According to DFT (PBE), trigonal Al2NP (P3m1) (+2.4% biaxial (0001) strain at constant perpendicular cell length) has a lowest optical phonon at the zone centre (negative if imaginary) of 145.0 cm⁻¹. According to MACE-MPA-0 (machine-learned potential), orthorhombic CuSn4 (Ccce) has a volume of 25 Å³ per atom. According to LDA (VWN), L21 AlCo2Fe (remark: doubtful) has a density of states within about 0.2 eV of the Fermi level of 0.332 states/eV per atom and a spin polarisation near the Fermi level of 37.88 %. According to MACE-MPA-0 (machine-learned potential), monoclinic ordered Sc0.875Al0.125N (C2/m) has a shear modulus (Hill average) of 154.0 GPa and a Young's modulus (Hill average) of 369.7 GPa.